Crystal	Space group	Theory	Hole effective mass mh* harmonically averaged over directions [m0]
ordered Bi2S2.5Te0.5	C2/m	PBE+D3(BJ)	0.340